DFT results

* amorphous InGaZnO4 cooled from the melt at 270 K/ps, 96 O atoms, defect-free, quenched sample 8: DFT (r2SCAN) (remark: not checked against measurements; a learned potential made the glass) average initial-state chemical shift in O 1s binding energy for the 9 atoms coordinated to 2 Ga and 1 Zn, with respect to the mean over all oxygen atoms -0.03 eV, average initial-state chemical shift in O 1s binding energy for the 4 atoms coordinated to 2 Ga and 2 Zn, with respect to the mean over all oxygen atoms 0.24 eV, average initial-state chemical shift in O 1s binding energy for the 3 atoms coordinated to 1 Ga and 2 Zn, with respect to the mean over all oxygen atoms -0.16 eV, average initial-state chemical shift in O 1s binding energy for the 4 atoms coordinated to 1 Ga and 3 Zn, with respect to the mean over all oxygen atoms 0.09 eV, average initial-state chemical shift in O 1s binding energy for the 6 atoms coordinated to 2 In and 1 Ga, with respect to the mean over all oxygen atoms -0.16 eV, site-averaged initial-state O 1s core-electron binding energy (CEBE) shift in the 2 In + 1 Ga + 1 Zn coordination environment (14 sites, zero at the mean of all O) 0.17 eV